{"formula": "Mo₂GaC MAX phase", "sg": "No. 194", "xc": "DFT (LDA)", "remark": "doubtful: it includes the strain energy of another functional's geometry", "formation energy [eV/atom]": -0.2}
{"formula": "Ni₃Fe₂Co", "sg": "No. 38", "xc": "DFT-PBEsol", "formation energy [eV/atom]": 0.0}
{"formula": "Sr5Bi2OTe", "sg": "P4/mmm", "case": "on the lattice of Sr5Bi2OSe", "xc": "DFT-PBEsol", "shear modulus (Hill average) [GPa]": 25.33, "Young's modulus (Hill average) [GPa]": 64.16, "elastic constant C11 [GPa]": 89.45, "elastic constant C12 [GPa]": 25.25, "elastic constant C13 [GPa]": 22.43}
{"formula": "TiZr₂Se₃Te₃", "sg": "No. 156", "xc": "rev-vdW-DF2", "formation energy [eV/atom]": -1.0}
{"formula": "BeCd₆Se₅Te₂", "sg": "No. 160", "xc": "DFT (r2SCAN)", "electron effective mass [m_e]": 0.10}
{"formula": "BaZnSb₂", "sg": "No. 129", "case": "under biaxial strain of +0.8% in the (001) plane", "xc": "rev-vdW-DF2", "calculated band gap [eV]": 0.0}
{"formula": "SiSn", "sg": "P3m1", "case": "-0.75% biaxial strain in the (0001) plane", "xc": "DFT (r2SCAN)", "calculated band gap [eV]": 0.6}
{"formula": "YPd₂Zn", "sg": "No. 51", "xc": "DFT-PBEsol", "volume [Å³/atom]": 18}
{"formula": "NiAuSb4", "sg": "P4/mmm", "xc": "DFT (LDA)", "density of states within about 0.2 eV of the Fermi level [states/eV per atom]": 0.391}
{"formula": "MgAl2O4 spinel", "sg": "Fd-3m", "case": "+1.5% uniaxial strain along [111]", "xc": "hybrid DFT (HSE06)", "calculated band gap [eV]": 7.1}
{"formula": "TaMoCo4", "sg": "P-3m1", "xc": "PET-OMat-S (machine-learned potential)", "volume [Å³/atom]": 12}
{"formula": "delafossite CuInO₂", "case": "sheared by +1.5% between the [11̄00] and [112̄0] axes", "xc": "HISS", "calculated band gap [eV]": 2.7}
{"formula": "CsTlRuCl6", "sg": "F-43m", "xc": "SevenNet-l3i5 (machine-learned potential)", "volume [Å³/atom]": 30}
{"formula": "TaNbSn₄", "sg": "No. 97", "case": "under biaxial strain of +1.5% in the (110) plane", "xc": "hybrid DFT (HSE06)", "calculated band gap [eV]": 0.0}
{"formula": "FeNi2Ga", "sg": "P4/mmm", "xc": "DFT (LDA)", "volume [Å³/atom]": 11}
{"formula": "K2H4CoSe2O10", "sg": "P-1", "case": "on the lattice of K2H4CoS2O10", "xc": "DFT-PBEsol", "magnetic moment [μB/atom]": 0.2}
{"formula": "BeHg₃Te₃S", "sg": "No. 160", "xc": "PET-OMAD-S (machine-learned potential)", "volume [Å³/atom]": 29}
{"formula": "PbHfS₃", "sg": "No. 161", "expt.": "PbHfS3 (orthorhombic, Pnma): density 6.84 g/cm³ (X-ray density)", "xc": "hybrid DFT (HSE06)", "lattice constant a [Å]": 6.918, "lattice constant c [Å]": 17.20, "density [g/cm³]": 6.733, "mean distance to the nearest neighbour [Å]": 2.582, "shortest distance from Pb to its first shell of neighbours [Å]": 2.951, "longest distance from Pb to its first shell of neighbours [Å]": 2.964}
{"formula": "In₂PbFeCl₆", "sg": "No. 148", "case": "-2.4% [112̄0] uniaxial strain, lateral dimensions fixed", "xc": "MACE-MPA-0 (machine-learned potential)", "energy relative to the unstrained cell [meV/atom]": 1.966, "uniaxial stress, positive in tension [GPa]": -0.894}
{"formula": "WZn₇", "sg": "No. 139", "xc": "v2-sregTM", "density of states within about 0.2 eV of the Fermi level [states/eV per atom]": 0.248}
{"formula": "TiPt₂S₂Se₄", "sg": "No. 164", "case": "under biaxial strain of +1% in the (0001) plane", "xc": "r2SCAN+D3(BJ)", "density of states within about 0.2 eV of the Fermi level [states/eV per atom]": 0.279, "energy relative to the unstrained cell [meV/atom]": 2.026, "mean in-plane stress, positive in tension [GPa]": 1.586}
{"formula": "C₂H₆Zn", "sg": "No. 14", "case": "external pressure of 6 GPa", "xc": "r2SCAN+rVV10", "calculated smallest direct gap [eV]": 4.843}
{"formula": "Mn₄Ni₅", "sg": "No. 139", "xc": "DFT-PBEsol", "remark": "not the ground state; doubtful", "density [g/cm³]": 9.195, "mean distance to the nearest neighbour [Å]": 2.373, "lattice constant a [Å]": 7.395, "lattice constant c [Å]": 3.390, "mean distance from the Ni site to its 8 nearest neighbours [Å]": 2.432}
{"formula": "CFN", "sg": "P4/nmm", "xc": "HSE06+D3", "remark": "doubtful", "hole mass (harmonic mean over directions) [m_e]": 2.652}